Computed values

| Formula | System | Method | Remark | Lower limit of log10 of the uptake rate on oxidized Co over that on SiO<sub>2</sub> at 250 °C | Lower limit of log10 of the uptake rate on oxidized Co over that on SiO<sub>2</sub> at 350 °C | Upper bound on log10(r<sub>ox</sub>-Co/r_SiO<sub>2</sub>) at 250 °C | Upper bound on log10(r<sub>ox</sub>-Co/r_SiO<sub>2</sub>) at 350 °C |
|---|---|---|---|---|---|---|---|
| wurtzite CoO(0001) with 5.7 bridging OH per nm² (a model of cobalt's native oxide) versus amorphous SiO2 with 4.1 OH per nm² | initial uptake of tricarbonyl(trimethylenemethane)ruthenium after the inhibitor acetylacetone (enol) (100 Pa; a layer with a one-molecule gap in each cell wherever it stays), precursor at 10 Pa | transition-state theory on r2SCAN+rVV10 (no better than guessing on published processes) | this method missed its lab check on sticking probabilities; first steps on ideal surfaces, not a film's selectivity; one patch of a glass that a learned potential made; the limits are for a further step that takes 1 s or no time; the reference surface relaxed to a lower form; the slab has a lower form; this approach missed its lab check on selectivity; uptake on oxidised Co may be too high | -1.0 | -0.1 | 0.5 | 3.2 |